First-principles data

At the DFT-PBEsol level, MoW₂Si₆ in C2/m shows a lattice constant a of 8.451 Å, a length of lattice vector b of 3.198 Å, a c-axis length of 9.606 Å, a ρ_calc of 8.737 g/cm3, a mean distance to the closest neighbouring atom of 2.592 Å and a lattice angle β of the conventional cell of 112.3 deg.
At the DFT-PBEsol level, ordered Al₄.₅In₁.₅S₇ in Pm shows a density of states N(E) averaged over approximately E_F ± 0.4 eV of 0.165 states/eV per atom.